CuTe in F-43m, compare: structure | RPBE | band gap in RPBE: 0.00 eV